Calculated properties

crystal; symmetry; functional; remark; HSE06 Raman shift of the most intense line [cm-1]
InAsS3; Cmc21; HSE06+D3; with a line 67% as strong at 89 cm⁻¹; 164
Li₃BS₃; Pnma; HSE06+D3; with a line 98% as strong at 73 cm⁻¹; 463
K₃TbCl₆; P2₁/c; HSE06 hybrid DFT; with a line 85% as strong at 135 cm⁻¹; 262
K3TbF6; P21/c; HSE06 hybrid DFT; with a line 71% as strong at 206 cm⁻¹; 461
Li₄Ni₃Ti₃Sb₂O₁₆; Cm; HSE06 hybrid DFT; with a line 69% as strong at 642 cm⁻¹; 709
AuSiP; R3m; HSE06+D3; with a line 85% as strong at 506 cm⁻¹; 585
MgZr(BO₃)₂; R3̄; HSE06 hybrid DFT; with a line 98% as strong at 1258 cm⁻¹; 482
Gd₂Sn₂O₇; Fd3̄m; HSE06 hybrid DFT; with a line 98% as strong at 306 cm⁻¹; 501
Na2PdS2; Cmc21; HSE06+D3; with a line 99% as strong at 359 cm⁻¹; 309
VSiO₄; I4₁/amd; HSE06 hybrid DFT; with a line 91% as strong at 1112 cm⁻¹; 462